Computed values

VPd3Ni2Si3 (space group Amm2) by SCAN -> magnetic moment per atom 0.3 μB/atom
PbMg (space group P4/mmm, tetragonal), (110) surface plane, 15.7 Å slab by PW91 -> D(E) averaged from about 0.2 eV below to about 0.2 eV above E$_F$ 0.483 states/eV per atom
HfSi$_3$O$_8$ (space group C2/m, monoclinic), neutral oxygen vacancy (site 3 of 3), 24 atoms per supercell, pure elements as reference by DFT (PBEsol) (remark: doubtful) -> defect formation enthalpy ΔH$_f$ 6.1 eV
Ta2VC3 (space group Immm), (010) surface, 10.9 Å film by r2SCAN meta-GGA -> work function Φ 3.8 eV
GaAlN2 (space group P3m1), (11-20) surface, 9.5 Å film by HSE06@PBE -> conduction band minimum below the vacuum level 3.2 eV
NbVC (space group P3m1) by vdW-DF-cx (remark: doubtful: the average over energy may be far from the value at the Fermi level itself, and can even change the other way) -> D(E) averaged from about 0.4 eV below to about 0.4 eV above E$_F$ 0.628 states/eV per atom
eta-Sn$_4$Au (space group Ccce, orthorhombic), (110) surface plane, 8.5 Å slab by r2SCAN meta-GGA (remark: doubtful: it includes the strain energy of another functional's geometry) -> surface formation energy 0.4 J/m²
hcp Cd (space group P6$_3$/mmc, hexagonal), (10$\bar{1}$0) surface plane, 10.2 Å slab by DFT (PBEsol) -> D(E) averaged from about 0.4 eV below to about 0.4 eV above E$_F$ 0.346 states/eV per atom
stishovite (SiO$_2$), (110) surface plane, 11.9 Å slab by DFT (PBEsol) -> E$_{vac}$ − E$_{VBM}$ 8.0 eV [observed: SiO2 (amorphous): ionisation energy 9.4 eV]
GaInP$_2$ (space group P3m1, trigonal), (11$\bar{2}$0) surface plane, 4.0 Å slab by HSE06@PBE -> E$_{vac}$ − E$_{VBM}$ 6.1 eV
Al$_2$Ga$_2$NAsP$_2$ (space group Pm, monoclinic) by DFT (PBE) -> density ρ 3.764 g/cm³, average nearest-neighbor distance ⟨d$_{NN}$⟩ 2.180 Å, unit-cell parameter a 6.509 Å, b-axis length 3.779 Å, c-axis lattice parameter 6.538 Å, angle β between the conventional lattice vectors a and c 109.2 degrees
Ti$_3$HfN$_4$ (space group C2/m, monoclinic), (010) surface plane, 7.6 Å slab by r2SCAN meta-GGA -> work function Φ 3.1 eV
WVS2Se2 (space group P3m1) by PBE+D3(BJ) -> D(E) averaged from about 0.4 eV below to about 0.4 eV above E$_F$ 0.290 states/eV per atom, spin polarization ratio near the Fermi energy -21.61 %, largest on-site spin moment 0.757 μ_B
Ge$_2$PBr, neutral germanium vacancy (5-fold site) in a sheet, with +2% equibiaxial in-plane strain applied to a 32-atom cell by DFT (PBE) -> calculated largest spacing between adjacent energy levels near the Fermi level 0.750 eV, calculated energy of the lowest unoccupied state relative to the highest occupied state 0.111 eV
corundum-type In$_2$O$_3$, (0001) surface plane, 7.4 Å slab by DFT-LDA -> conduction band minimum below the vacuum level 5.7 eV [observed: In2O3 (Ia-3): electron affinity 4.5 eV]
NaCl-type ZnSe by HSE06 hybrid DFT -> calculated energy band gap 0.0 eV [observed: ZnSe (cubic, F-43m): band gap 2.8 eV]
MnCoPdNi (space group Pmm2), (110) surface, 8.5 Å film by r2SCAN meta-GGA -> D(E) averaged from about 0.2 eV below to about 0.2 eV above E$_F$ 0.632 states/eV per atom, spin polarization ratio near the Fermi energy -52.76 %, largest on-site spin moment 3.898 μ_B
ZrGeSi (space group Fdd2), (010) surface, 11.4 Å film by DFT (PBEsol) -> D(E) averaged from about 0.2 eV below to about 0.2 eV above E$_F$ 0.527 states/eV per atom
TiHfO$_4$ (space group I$\bar{4}$m2, tetragonal), (100) surface plane, 5.8 Å slab by PBE+U (remark: doubtful: the cells may differ in a second way, such as a distortion that only some of them made, so their differences needn't come from the stated change) -> E$_{vac}$ − E$_{VBM}$ 6.4 eV
AlYSi (space group Cmcm, orthorhombic) by DFT (PBEsol) -> calculated energy band gap 0.0 eV
W$_2$Ta$_2$Ge$_3$Si$_5$ (space group Pm, monoclinic), neutral tantalum vacancy (next to 3 Ge and 7 Si), 24 atoms per supercell, pure elements as reference by r2SCAN meta-GGA -> defect formation enthalpy ΔH$_f$ 3.6 eV
Mo$_4$S$_3$Te$_5$ (space group P3m1, trigonal), tellurium-site selenium (site 1 of 5), 1 out of 15 by rev-vdW-DF2 -> unit-cell parameter a 3.383 Å, mean dopant-site bond length (CN = 3) 2.553 Å, atomic volume change ΔΩ/Ω$_0$ -0.774 %
AlGa$_4$P$_5$ (space group I$\bar{4}$m2, tetragonal), (100) surface plane, 7.8 Å slab by DFT-LDA -> E$_{vac}$ − E$_{VBM}$ 5.6 eV
rock-salt PbS (space group Fm$\bar{3}$m, cubic), (001) surface plane, 14.6 Å slab by HSE06@PBE -> conduction band minimum below the vacuum level 3.3 eV [observed: PbS (Fm-3m): electron affinity 4.6 eV (300 K)]
TiNiGe2 (space group Pmn21), (010) surface, 11.5 Å film by DFT (PBEsol) -> average nearest-neighbor distance ⟨d$_{NN}$⟩ 2.454 Å, z$_{max}$ − z$_{min}$ of the slab's atomic positions 10.27 Å, minimum distance between any two atoms 2.386 Å
MoSeTe (space group P$\bar{3}$m1, trigonal), ultrathin sheet, 1 ML by HSE06@PBE (remark: doubtful) -> E$_{vac}$ − E$_{VBM}$ 4.9 eV
ZnCdO$_2$ (space group Cmmm, orthorhombic) by DFT (PBEsol) -> density ρ 5.970 g/cm³, average nearest-neighbor distance ⟨d$_{NN}$⟩ 2.020 Å, unit-cell parameter a 7.911 Å, b-axis length 8.734 Å, c-axis lattice parameter 3.378 Å, mean Cd–neighbor distance (4 nearest neighbors) 2.194 Å
wurtzite BeO, neutral oxygen vacancy, in the beryllium-rich limit, using a cell of 36 atoms by DFT (PBEsol) -> defect formation enthalpy ΔH$_f$ 1.9 eV
AlInO$_3$ (space group R3m, rhombohedral) by SCAN -> calculated largest spacing between adjacent energy levels near the Fermi level 2.806 eV, calculated energy of the lowest unoccupied state relative to the highest occupied state 2.806 eV
Al$_2$GaAsSb$_2$ (space group Imm2, orthorhombic), (010) surface plane, 12.7 Å slab by r2SCAN meta-GGA -> average nearest-neighbor distance ⟨d$_{NN}$⟩ 2.531 Å, z$_{max}$ − z$_{min}$ of the slab's atomic positions 11.12 Å, minimum distance between any two atoms 2.432 Å
β-MoSi2 (space group P6222), (0001) surface, 13.1 Å film by PW91 (remark: doubtful: it includes the strain energy of another functional's geometry) -> surface formation energy 2.0 J/m²
In2GaAlO6 (space group P-6m2), neutral Ga-on-In antisite, 30-atom cell, from the pure elements by LAK (remark: doubtful: it includes the strain energy of another functional's geometry) -> defect formation enthalpy ΔH$_f$ -0.3 eV